DFT results

polar orthorhombic (Pca21) ZrO2 with N on 1.56% of the anion sites and Cl on 1.56% of the anion sites, stress-free, Zr32O62NCl cell, uniform polarization reversal with the polar and spacer layers swapping roles
functional: DFT-LDA
remark: not checked against measurements
energy offset of the reversed-polarization state from the starting state, without dopant migration: 40.2 meV per formula unit
P_s along c (ΔP/2): 52.0 μC cm⁻²

polar orthorhombic (Pca21) Hf0.5Zr0.5O2 with Al on 3.12% of the cation sites and P on 3.12% of the cation sites, stress-free, one quasi-random Hf15Zr15AlPO64 cell, uniform polarization reversal with the polar and spacer layers swapping roles
functional: GGA-PBEsol
remark: not checked against measurements
energy offset of the reversed-polarization state from the starting state, without dopant migration: -12.0 meV per formula unit
P_s along c (ΔP/2): 45.0 μC cm⁻²

polar Pca2₁ HfO₂ with cation-site fractions of 3.12% Ca and 6.25% Nb, stress-free, one quasi-random Hf29Nb2CaO64 cell, uniform polarization reversal with the polar and spacer layers swapping roles
functional: r²SCAN+rVV10
remark: not checked against measurements
energy offset of the reversed-polarization state from the starting state, without dopant migration: -0.6 meV per formula unit
P_s along c (ΔP/2): 54.5 μC cm⁻²

Ti-doped polar orthorhombic HfO₂ (Pca2₁) with Ti on 6.25% of cation sites, (001) film at +2% biaxial strain, one quasi-random Hf30Ti2O64 cell, uniform polarization reversal with the polar and spacer layers swapping roles
functional: DFT-LDA
remark: not checked against measurements
energy offset of the reversed-polarization state from the starting state, without dopant migration: 0.0 meV per formula unit
P_s along c (ΔP/2): 49.2 μC cm⁻²

polar Pca2₁ HfO₂ with cation-site La and anion-site H fractions of 3.12% and 1.56% respectively, stress-free, one quasi-random Hf31LaO63H cell, uniform polarization reversal with the polar and spacer layers swapping roles
functional: DFT-LDA
remark: not checked against measurements
energy offset of the reversed-polarization state from the starting state, without dopant migration: 15.8 meV per formula unit
P_s along c (ΔP/2): 54.9 μC cm⁻²

polar Pca2₁ Hf₀.₅Zr₀.₅O₂ containing Ba on 3.12% of cation sites together with compensating O-site vacancies on 1.56% of O sites, (001) film at +1% biaxial strain, one quasi-random Zr16Hf15BaO63 cell, uniform polarization reversal through the tetragonal structure
functional: r²SCAN
remark: not checked against measurements; the tetragonal structure is distorted
energy offset of the reversed-polarization state from the starting state, without dopant migration: 42.9 meV per formula unit
P_s along c (ΔP/2): 41.9 μC cm⁻²

polar Pca2₁ Hf₀.₅Zr₀.₅O₂ containing Mg on 3.12% of cation sites together with compensating O-site vacancies on 1.56% of O sites, (001) film at +3% biaxial strain, one quasi-random Zr16Hf15MgO63 cell, uniform polarization reversal through the tetragonal structure
functional: DFT-LDA
remark: not checked against measurements; the tetragonal structure is no minimum here, so the path may pass by others
energy offset of the reversed-polarization state from the starting state, without dopant migration: 9.0 meV per formula unit
P_s along c (ΔP/2): 43.0 μC cm⁻²

polar Pca2₁ HfO₂ with cation-site fractions of 3.12% Si and 3.12% Ce, stress-free, one quasi-random Hf30SiCeO64 cell, uniform polarization reversal with the polar and spacer layers swapping roles
functional: r²SCAN
remark: not checked against measurements
energy offset of the reversed-polarization state from the starting state, without dopant migration: -0.1 meV per formula unit
P_s along c (ΔP/2): 45.4 μC cm⁻²